DFT results

Crystal; Space group; System; Theory; Result
ZrV2N3; P4/mmm; on the lattice of ZrTi2N3; DFT-r2SCAN; "density of states within about 0.4 eV of the Fermi level 0.580 states/eV per atom; spin polarisation near the Fermi level 60.27 %; largest spin moment on one atom 1.736 μB"
SnS2; I4/mcm; -; DFT (LDA); density of states within about 0.4 eV of the Fermi level 0.076 states/eV per atom
Y6Zn3AlGa2; Immm, #71; -; HISS; density of states within about 0.4 eV of the Fermi level 0.452 states/eV per atom
Ru2CuPtO8; Immm, #71; -1% (100) biaxial strain; r²SCAN+SOC; "density of states within about 0.4 eV of the Fermi level 0.577 states/eV per atom; energy relative to the unstrained cell 2.251 meV/atom; mean in-plane stress, positive in tension -3.408 GPa"
Mo6AlSn; Pm-3, #200; -; DFT-PBEsol; "density of states within about 0.4 eV of the Fermi level 0.501 states/eV per atom; shear modulus (Hill average) 121.8 GPa; Young's modulus (Hill average) 312.0 GPa; highest zone-centre vibration of the computed cell 330.3 cm⁻¹; energy of mixing from Mo3Sn and Mo3Al in the Pm-3n structure 5.349 meV/atom; Poisson's ratio (Hill average) 0.281"
Ca2Co4B4ON; Cmmm, #65; -; DFT-PBEsol; density of states within about 0.4 eV of the Fermi level 0.528 states/eV per atom
ordered TiS0.5Se1.5; C2/m, #12; -; DFT (LDA); density of states within about 0.4 eV of the Fermi level 0.378 states/eV per atom
Si3C; P3m1, #156; at 9 gigapascals; DFT (LDA); density of states within about 0.4 eV of the Fermi level 0.297 states/eV per atom
NbAuZn2; Cmmm, #65; -; r²SCAN+SOC; density of states within about 0.4 eV of the Fermi level 0.384 states/eV per atom
Ti4TaWAl6; C2/m; -; DFT-HSE06; density of states within about 0.4 eV of the Fermi level 0.496 states/eV per atom
W3VSi2C6; P3m1; -; DFT-HSE06; density of states within about 0.4 eV of the Fermi level 0.356 states/eV per atom
Sc4HfZrIn2; I4/mmm, #139; -; DFT-r2SCAN; "density of states within about 0.4 eV of the Fermi level 0.898 states/eV per atom; highest zone-centre vibration of the computed cell 234.5 cm⁻¹; energy of mixing from Sc2ZrIn and Sc2HfIn in the P4/mmm structure 0.765 meV/atom"
WSTe; F-43m, #216; keeping the SnSTe lattice; DFT (LDA); density of states within about 0.4 eV of the Fermi level 0.847 states/eV per atom
TiTe2; Fd-3m, #227; -; WC+SOC; density of states within about 0.4 eV of the Fermi level 0.599 states/eV per atom
Ca2MgAg; Cmmm, #65; -; DFT-PBEsol; "density of states within about 0.4 eV of the Fermi level 0.760 states/eV per atom; highest zone-centre vibration of the computed cell 195.3 cm⁻¹"
Ba6NaCd2In3; Immm, #71; -1% (010) biaxial strain; DFT-r2SCAN; "density of states within about 0.4 eV of the Fermi level 0.771 states/eV per atom; energy relative to the unstrained cell 0.770 meV/atom; mean in-plane stress, positive in tension -0.351 GPa"
Zr4Nb4Al3Ga; Amm2, #38; -; HSE12s; density of states within about 0.4 eV of the Fermi level 0.690 states/eV per atom
La3ScS4; Pm-3m; -; DFT-HSE06; "density of states within about 0.4 eV of the Fermi level 0.496 states/eV per atom; shear modulus (Hill average) 42.12 GPa; Young's modulus (Hill average) 109.1 GPa; highest zone-centre vibration of the computed cell 290.5 cm⁻¹; energy of mixing from ScS and LaS in the Fm-3m structure 120.5 meV/atom; Poisson's ratio (Hill average) 0.295"
Nb2VWAl2; C2/m; -; DFT-PBEsol; "density of states within about 0.4 eV of the Fermi level 0.778 states/eV per atom; highest zone-centre vibration of the computed cell 516.9 cm⁻¹; energy of mixing from NbVAl and NbWAl in the Imma structure -14.08 meV/atom"
Co2Pd5Pt; I4/mmm; -; r²SCAN+rVV10; "density of states within about 0.4 eV of the Fermi level 0.895 states/eV per atom; spin polarisation near the Fermi level -43.03 %; largest spin moment on one atom 2.356 μB"
rock-salt ZrC; Fm-3m; -; DFT (LDA); density of states within about 0.4 eV of the Fermi level 0.163 states/eV per atom
Ca6AgAuAl4; I4/mmm, #139; -; DFT-r2SCAN; density of states within about 0.4 eV of the Fermi level 0.509 states/eV per atom
Ti3AlN; P4/mbm, #127; keeping the Ti3GaN lattice; TM; density of states within about 0.4 eV of the Fermi level 0.778 states/eV per atom
SiC2P4; Pn-3m, #224; -; DFT (LDA); density of states within about 0.4 eV of the Fermi level 0.593 states/eV per atom